With DFT-r2SCAN, we obtain for Zr4IrAl [I422] a magnitude of the Ir quadrupole coupling constant of 192 MHz and a highest NQR transition frequency for Ir of 96.0 MHz.
Calculations on a Mn atom occupying a Zn lattice site in ordered ZnSe₀.₂S₀.₈ [I4̄m2, No. 119] (4e site at (0, 0, 0.2), most favorable growth conditions for the defect) with r2SCAN with HSE06 band edges (remark: further charges may be stable) yield a ΔEf(q = +2) with the Fermi energy at the VBM of 0.75 eV, a ΔEf(q = +1) with the Fermi energy at the VBM of 0.26 eV and a ΔEf(q = 0) with the Fermi energy at the VBM of 0.17 eV.
With DFT-r2SCAN, we obtain for recoil-free γ-ray resonance absorption by iridium-193 in Ga₂IrRhCa [I4̄m2, No. 119] a quadrupole splitting ΔEQ of Ir of 3.55 mm/s, a Vzz(Ir) of 23.0 ×10²¹ V/m² and a η of the EFG at Ir of 0.00.
With r2SCAN with HSE06 band edges, we obtain for Al on Ge's site in BaGe2O5 [Cmce] (site 8f at 0 0.17 0.82) (remark: further charges may be stable) a classical CC-diagram barrier to nonradiative electron trapping by a defect of charge 0 of 0.20 eV.
Calculations on AlAs(110)/Bi₂GeO₅(100) with r2SCAN+rVV10 with HSE06 band edges (remark: this method missed its lab check) yield a ΔEc (AlAs relative to Bi₂GeO₅) of 1.11 eV.
With r2SCAN+U, we obtain for EuLiAs [Pnma, No. 62] a Weiss constant θ of 15 K.
With DFT-r2SCAN, we obtain for P2O5 [Fdd2] (at 600 K) a κL,a of 3.8 W m-1 K-1, a lattice contribution to the b-axis thermal conductivity of 2.8 W m-1 K-1 and a lattice part of the thermal conductivity along c of 1.9 W m-1 K-1.
Calculations on Sn₄PtIr₃Sr₂ [P4̄m2, No. 115] with DFT-r2SCAN yield a Vzz(Pt) of 10.9 ×10²¹ V/m² and a η of the EFG at Pt of 0.00.
With r2SCAN shifted to the HSE06 gap, we obtain for RhLi₂Rb₂O₄ [C2/m, No. 12] an index of refraction n for 589 nm light of 1.95.
With DFT-r2SCAN, we obtain for recoil-free γ-ray resonance absorption by iridium-193 in Sn₂IrMg₂ [C2/m, No. 12] a quadrupole splitting ΔEQ of Ir of -1.93 mm/s, a Vzz(Ir) of -11.9 ×10²¹ V/m² and a η of the EFG at Ir of 0.59.
Calculations on 6H-perovskite Ru₂BiBa₃O₉ with r2SCAN+SOC yield an orbital moment μL of Ru for b-axis magnetisation of 0.016 Bohr magnetons and a local orbital moment on Ru with [1 0 0.04] as the spin quantisation axis of 0.017 Bohr magnetons.
Calculations on RhPd3Pt8 [P1] with DFT-r2SCAN yield a η of the EFG at Rh of 0.40.
Calculations on Zn₅Ag₂Pt [I4/mmm, No. 139] with DFT-r2SCAN yield a Vzz(Pt) of -1.75 ×10²¹ V/m² and a η of the EFG at Pt of 0.00.
With DFT-r2SCAN, we obtain for SbB3O6 [C2] (at 300 K) an intragranular κ_lat along the a axis (grain size 100 nm) of 7.7 W m-1 K-1, a lattice thermal conductivity along the b axis within a single 100 nm grain of 3.3 W m-1 K-1 and a κL along c in a single 100 nm grain of 3.5 W m-1 K-1.
Calculations on ScZrFe2 [P4/mmm] with r2SCAN+SOC yield a Sc orbital moment for magnetization along the c axis of -0.002 Bohr magnetons, a Zr orbital moment for magnetization along the c axis of -0.023 Bohr magnetons, a Fe orbital moment for magnetization along the c axis of 0.058 Bohr magnetons, a m_orb(Sc) for M ∥ a of -0.002 Bohr magnetons and a m_orb(Zr) for M ∥ a of -0.019 Bohr magnetons.
Calculations on Ga₂Co₃Ti [P3̄m1, No. 164] with r2SCAN+SOC yield a magnetocrystalline anisotropy constant of 0.0021 MJ/m³ and a MAE of 0.0003 meV per magnetic atom.
With DFT-r2SCAN, we obtain for Sn₂Co₃Y [P6/mmm, No. 191] a slowest spin-wave velocity vsw of 28 km s⁻¹.
With r2SCAN+rVV10, we obtain for K3AuSe2 [R-3c] a Vzz(Au) of -54.4 ×10²¹ V/m² and a η of the EFG at Au of 0.00.
With DFT-r2SCAN, we obtain for the Sc₀.₉Hf₀.₁O₁.₅₅/monolayer MoS₂ interface (remark: a learned potential made the glass; this method failed its lab check) a volumetric mass density of the gate dielectric of 4.372 g/cc and an optical dielectric constant of the insulator of 4.214.
With r2SCAN+rVV10, we obtain for In₃AsSe₃ [Cm, No. 8] a root-mean-square displacement of In along one axis at 298 K of 0.128 angstrom, a root-mean-square displacement of As along one axis at 298 K of 0.118 angstrom and a root-mean-square displacement of Se along one axis at 298 K of 0.140 angstrom.
With r2SCAN with HSE06 band edges, we obtain for a Ti self-interstitial in orthorhombic TiY₂O₅ [Pnma, No. 62] (remark: further charges may be stable) a ZPL energy for hole capture by the +3 charge state of 2.62 eV, a dFC (hole capture, initial charge state +3) of 1.00 eV, a mean phonon energy ħω for hole capture at q = +3 of 70 meV, a Huang–Rhys factor S (lower bound, hole capture, q = +3) of 14.3, a classical hole capture barrier (q = +3) of 0.66 eV and a luminescence peak if a centre of charge +3 captures a hole radiatively of 1.63 eV.
With r2SCAN+rVV10 with HSE06 band edges, we obtain for a Ba self-interstitial in AgBaAs [P6₃/mmc, No. 194] a (+2/+1) defect level above the top of the valence band of 0.46 eV, a (+2/+1) defect level below the bottom of the conduction band of 0.23 eV, a (+1/0) defect level above the top of the valence band of 0.66 eV and a (+1/0) defect level below the bottom of the conduction band of 0.03 eV.
With r2SCAN+SOC, we obtain for hole transport in Ca₅Si₂N₆ [C2/m, No. 12] a maximum PF/τ at 900 K of 22 ×10¹⁰ W/(m K² s).
Calculations on recoil-free γ-ray resonance absorption by iridium-193 in Ga₂IrMg [P2₁/c, No. 14] with DFT-r2SCAN yield a quadrupole splitting ΔEQ of Ir of 1.73 mm/s, a Vzz(Ir) of 10.5 ×10²¹ V/m² and a η of the EFG at Ir of 0.66.
With r2SCAN+SOC, we obtain for MoMnIr2 [P4/mmm] a magnetocrystalline anisotropy constant of -2.84 MJ/m³ and a MAE of -1.0 meV per magnetic atom.
With r2SCAN with HSE06 band edges, we obtain for a N self-interstitial in barium hydride nitride [R3̄m, No. 166] (defect formation energy minimized over growth conditions) (remark: further charges may be stable) a formation energy with the Fermi level at midgap of 0.45 eV.
With r2SCAN+U+rVV10 shifted to the HSE06 gap, we obtain for VTl₂I₄Br₂ [C2/m, No. 12] a linear absorption coefficient (direct transitions, 589 nm) of 8.5 per μm.
With r2SCAN+SOC, we obtain for K4MnCl6 [Im-3m] a MAE of 0.0018 meV per magnetic atom.
With r2SCAN with HSE06 band edges, we obtain for a Nb atom occupying a Hf lattice site in HfBaN₂ [P4/nmm, No. 129] (defect formation energy minimized over growth conditions) (remark: further charges may be stable) a formation energy with the Fermi level at midgap of -0.51 eV.
With DFT-r2SCAN, we obtain for diniobium pentoxide [P2₁2₁2₁, No. 19] a Nb a-axis RMS displacement at 298 K of 0.076 angstrom, a √⟨u_b²⟩ of Nb at 298 K of 0.075 angstrom, a u_rms,∥c(Nb, 298 K) of 0.071 angstrom, an O a-axis RMS displacement at 298 K of 0.106 angstrom, a √⟨u_b²⟩ of O at 298 K of 0.092 angstrom and a u_rms,∥c(O, 298 K) of 0.098 angstrom.
With DFT-r2SCAN, we obtain for La2Sc2Ge2N [I4/mmm] an energy above hull (E_hull) of 0.0 meV per atom, a crystal binding energy relative to isolated atoms of 5.40 eV per atom, a N(EF) of 0.28 per eV per atom and an unrenormalized Sommerfeld coefficient γ0 of 4.62 mJ/(mol K²).
Calculations on AuRuZr₂ [P4/mmm, No. 123] with DFT-r2SCAN yield a magnitude of the Ru quadrupole coupling constant of 12.5 MHz, a highest NQR transition frequency for Ru of 3.75 MHz, a Vzz(Au) of -2.05 ×10²¹ V/m², a η of the EFG at Au of 0.00, a magnitude of the Au quadrupole coupling constant of 27.2 MHz and a highest NQR transition frequency for Au of 13.6 MHz.